PBE run on Pb2TiMnO6 (P4/mmm, #123), (001) biaxial strain, ε = +2% finished: lattice parameter a = 4.013 Å, c = 7.675 Å, volumetric mass density = 8.236 g/cm^3, mean distance to the closest neighbouring atom = 2.109 Å, minimum distance from Mn to its nearest neighbors = 1.873 Å, longest Mn–neighbour distance in the first coordination sphere = 2.007 Å
PBE run on Pb2ZrSnO6 (Pmm2, #25) finished: lattice parameter a = 4.156 Å, b-axis length = 8.266 Å, c = 4.251 Å, volumetric mass density = 8.192 g/cm^3, mean distance to the closest neighbouring atom = 2.145 Å
PBE run on HfZrTiSiO8 (I-4m2, #119), (110) biaxial strain, ε = -1% finished: lattice parameter a = 6.750 Å, c = 6.152 Å, volumetric mass density = 5.613 g/cm^3, mean distance to the closest neighbouring atom = 1.790 Å, minimum distance from Si to its nearest neighbors = 1.645 Å, longest Si–neighbour distance in the first coordination sphere = 1.645 Å
r2SCAN+D3(BJ) run on W2V2S5Te3 (Cm), +1.2% biaxial strain in the (100) plane finished: lattice parameter a = 25.63 Å, b-axis length = 3.355 Å, c = 5.801 Å, volumetric mass density = 6.806 g/cm^3, mean distance to the closest neighbouring atom = 2.450 Å, minimum distance from Te to its nearest neighbors = 2.700 Å